compound, case, theory, remark, result
amorphous InGaZnO4, "O atom (bonded to 2 Ga and 1 Zn; 2.71 Å from the defect) at an O vacancy (charge 0; the missing O was bonded to 1 Ga and 3 Zn; nearest metals Ga at 1.5 Å, Zn at 1.5 Å, Zn at 2.6 Å, Zn at 2.7 Å and Ga at 3.6 Å)", HSE06 on r²SCAN geometries, such values missed their lab check; a learned potential made the glass, oxygen-17 quadrupolar coupling C_Q 5.94 MHz
"In-Ga-Zn oxide (amorphous, 2:1:2 metal atomic ratio)", "O atom (bonded to 2 Ga and 2 Zn at 1.88 to 2.12 Å), defect-free, quenched sample 2", r²SCAN with semicore states, such values missed their lab check; a learned potential made the glass, oxygen-17 quadrupolar coupling C_Q -3.03 MHz
non-crystalline In-Zn oxide of metal composition In:Zn = 5:1, "O atom (bonded to 4 In; 2.99 Å from the defect) at interstitial H (charge -1; as a hydroxyl; nearest metals Zn at 2.5 Å, In at 2.6 Å, In at 2.8 Å, In at 2.9 Å and In at 2.9 Å)", DFT-r2SCAN, "such values missed their lab check; a learned potential made the glass; it may ionize in a larger cell; metals trap two of the electrons, and in HSE06 such forms are almost never as stable as charge +1; includes a lasting rearrangement of the glass", oxygen-17 quadrupolar coupling C_Q 2.85 MHz; EFG tensor asymmetry 0.81
"In-Ga-Zn oxide (amorphous, 2:1:1 metal atomic ratio)", "O atom (bonded to 1 In, 1 Ga and 2 Zn at 1.87 to 2.18 Å), defect-free, quenched sample 1", r²SCAN with semicore states, such values missed their lab check; a learned potential made the glass, oxygen-17 quadrupolar coupling C_Q -1.89 MHz
non-crystalline In-Zn oxide of metal composition In:Zn = 1:1, "O atom (bonded to 3 In and 1 Zn; 3.41 Å from the defect) at an O vacancy holding one H (charge -1; as H on metal; the missing O was bonded to 2 In and 1 Zn; nearest metals In at 1.6 Å, In at 1.8 Å, Zn at 2.3 Å, In at 3.2 Å and In at 3.3 Å)", LAK on r²SCAN geometries, "such values missed their lab check; a learned potential made the glass; the structure isn't a minimum in HSE06; it may ionize in a larger cell; metals trap two of the electrons, and in HSE06 such forms are almost never as stable as charge +1; the sign means little, as η is near 1", oxygen-17 quadrupolar coupling C_Q -1.07 MHz
"In-Ga-Zn oxide (amorphous, 1:1:4 metal atomic ratio)", "O atom (bonded to 3 Zn; to 4 Zn without the defect; 2.97 Å from the defect) at an O vacancy holding one H (charge +1; as H on metal; the missing O was bonded to 1 Ga and 3 Zn; nearest metals Ga at 1.7 Å, Zn at 1.9 Å, Zn at 2.5 Å, Zn at 2.6 Å and Zn at 3.2 Å)", HSE06 on r²SCAN geometries, such values missed their lab check; a learned potential made the glass; includes a lasting rearrangement of the glass, oxygen-17 quadrupolar coupling C_Q 4.30 MHz
non-crystalline Ga-Zn oxide of metal composition Ga:Zn = 5:1, "O atom (bonded to 4 Ga; to 3 Ga without the defect; 3.72 Å from the defect) at an O vacancy (charge 0; the missing O was bonded to 3 Ga; nearest metals Ga at 1.5 Å, Ga at 1.6 Å, Ga at 2.2 Å, Ga at 3.4 Å and Ga at 3.7 Å)", LAK on r²SCAN geometries, such values missed their lab check; a learned potential made the glass, oxygen-17 quadrupolar coupling C_Q 2.92 MHz
non-crystalline In-Ga oxide of metal composition In:Ga = 3:1, "O atom (bonded to 3 In and 1 Ga; 3.22 Å from the defect) at interstitial H (charge -1; as H on metal; nearest metals In at 1.8 Å, In at 2.0 Å, Ga at 2.8 Å, In at 3.0 Å and Ga at 3.1 Å)", HSE06 on r²SCAN geometries, such values missed their lab check; a learned potential made the glass; usually not the lowest form at this charge, oxygen-17 quadrupolar coupling C_Q 1.73 MHz
non-crystalline In-Ga oxide of metal composition In:Ga = 1:1, "O atom (bonded to 2 In and 1 Ga; 3.42 Å from the defect) at an O vacancy (charge +2; the missing O was bonded to 2 In and 1 Ga; nearest metals In at 2.2 Å, In at 2.2 Å, Ga at 2.3 Å, Ga at 3.5 Å and Ga at 3.5 Å)", LAK on r²SCAN geometries, such values missed their lab check; a learned potential made the glass, oxygen-17 quadrupolar coupling C_Q 5.24 MHz
"In-Ga-Zn oxide (amorphous, 5:1:3 metal atomic ratio)", "O atom (bonded to 4 In; 2.93 Å from the defect) at an O vacancy (charge 0; the missing O was bonded to 2 In, 1 Ga and 1 Zn; nearest metals Ga at 1.7 Å, Zn at 1.7 Å, In at 2.5 Å, In at 3.0 Å and Ga at 3.5 Å)", HSE06 on r²SCAN geometries, such values missed their lab check; a learned potential made the glass, oxygen-17 quadrupolar coupling C_Q 2.08 MHz
amorphous In-Ga-Zn oxide (In:Ga:Zn = 1:3:2), "O atom (bonded to 1 In and 2 Ga; 3.88 Å from the defect) at an O vacancy (charge +2; the missing O was bonded to 1 In, 1 Ga and 1 Zn; nearest metals Zn at 1.7 Å, Ga at 2.0 Å, In at 2.3 Å, Ga at 2.6 Å and Ga at 2.8 Å)", DFT-r2SCAN, such values missed their lab check; a learned potential made the glass, oxygen-17 quadrupolar coupling C_Q 5.05 MHz; EFG tensor asymmetry 0.33
amorphous Ga₂O₃, "O atom (bonded to 3 Ga; 2.74 Å from the defect) at interstitial H (charge +1; as a hydroxyl; nearest metals Ga at 2.4 Å, Ga at 2.6 Å, Ga at 2.6 Å, Ga at 3.1 Å and Ga at 3.4 Å)", LAK on r²SCAN geometries, such values missed their lab check; a learned potential made the glass; includes a lasting rearrangement of the glass, oxygen-17 quadrupolar coupling C_Q 4.50 MHz